First-principles data

r2SCAN gives a Cd₅STe₄(112̄0) slab (space group R3m, No. 160) an E_surf of 0.22 J m⁻².

r2SCAN+rVV10 gives a HfPb₄S₆(213̄1) slab (space group R3̄c, No. 167) (remark: perhaps lowered by a distortion) an E_surf of 0.43 J m⁻².

r2SCAN+rVV10 predicts that a SbSn₂(011̄1) slab (space group P3̄m1, No. 164) has an E_surf of 0.48 J m⁻².

r2SCAN gives a ferroelectric LiO₃Ta(022̄1) slab (space group R3c, No. 161) an E_surf of 1.39 J m⁻².

r2SCAN predicts that a PdPtSi(101̄1) slab (space group P6̄2m, No. 189) has an E_surf of 1.66 J m⁻².

r2SCAN predicts that a S₃SeTi₂(0001) slab (space group P3̄m1, No. 164) has an E_surf of 0.05 J m⁻².

r2SCAN gives the (110) surface of CuAu2NbTeSe3 (space group Cm) an E_surf of 0.35 J m⁻².

r2SCAN predicts that a MnS₂Zn(1 0 0) slab (space group Pna2₁, No. 33) has an E_surf of 0.54 J m⁻².

r2SCAN predicts that an Al₃Te₅(1 0 1) slab (space group P2₁/c, No. 14) has an E_surf of 0.31 J m⁻².

r2SCAN+rVV10 gives the (12-32) surface of NdN (space group R3m) an E_surf of 1.52 J m⁻².

r2SCAN gives a FKNbO₂(1 1 2) slab (space group P4/mmm, No. 123) an E_surf of 0.79 J m⁻².

PBEsol gives an Ac₂O₃(1 0 0) slab (space group C2/m, No. 12) an E_surf of 0.82 J m⁻².